First-principles data

Si(100)-(2×1), with one Br on each dimer atom, one impact of a neutral 25 eV Xe atom, incident along the normal, on a line that passes 0.93 Å from Br 2.1 Å above the top and 0.70 Å from Si at the top, slab at 0 K, depths below the host's highest atom, negative above it | r2SCAN molecular dynamics (remark: one trajectory, not a mean) | projectile kinetic energy at 1.3 fs 25.02 eV | projectile kinetic energy at 11.6 fs 24.99 eV | projectile kinetic energy at 22.3 fs 24.54 eV | projectile kinetic energy at 33.3 fs 21.87 eV | projectile kinetic energy at 45.7 fs 12.97 eV | projectile kinetic energy at 48.7 fs 10.79 eV
Si0.5Ge0.5(100)-(2×1), with one Cl on each dimer atom, one impact of a neutral 50 eV Ar atom, incident at 55° from the normal, on a line that passes 1.64 Å from Cl 2.0 Å above the top and 1.44 Å from Cl 1.9 Å above the top, slab at 0 K, depths below the host's highest atom, negative above it | r2SCAN molecular dynamics (remark: one trajectory, not a mean) | projectile kinetic energy at 26.8 fs 44.17 eV | projectile kinetic energy at 31.2 fs 43.01 eV | projectile kinetic energy at 38.9 fs 31.45 eV | projectile kinetic energy at 46.4 fs 30.47 eV | projectile kinetic energy at 63.3 fs 25.83 eV | projectile kinetic energy at 81.2 fs 21.19 eV